Q: What does r2SCAN+rVV10 give for one N atom on free-standing monolayer hexagonal BN containing one divacancy (where the atom lands) (remark: bonds of the sheet break open)?
A: The calculated gap between the highest occupied and lowest unoccupied states at Γ for a sheet supercell of 70 atoms is 1.25 eV.

Task: estimate the HSE06-D3(BJ) on r2SCAN+rVV10 geometries result for one H2O molecule on free-standing monolayer h-BN with a 16-atom hole (four rings, fused as in pyrene) whose 10 rim atoms each carry one H (the relaxed defect's two sides differ, and one is called the upper, in its physisorption well on the upper side).
Answer: calculated gap between the highest occupied and lowest unoccupied states at Γ for a sheet supercell of 122 atoms 5.51 eV

Task: estimate the HSE06-D3(BJ) on r2SCAN+rVV10 geometries result for one S atom on free-standing monolayer 1H-MoS2 with O in place of one S of the upper face (where it lands from below).
Answer: calculated gap between the highest occupied and lowest unoccupied states at Γ for a sheet supercell of 81 atoms 2.11 eV

Task: estimate the HSE06-D3(BJ) on r2SCAN+rVV10 geometries result for one H2 molecule on free-standing monolayer 1H-MoS2 with a vacancy of one Mo and three of its S neighbours (cut from the upper face) (physisorbed above the sheet, at its energy minimum) (remark: the defect has reconstructed, with an atom moved to another site).
Answer: calculated gap between the highest occupied and lowest unoccupied states at Γ for a sheet supercell of 77 atoms 1.44 eV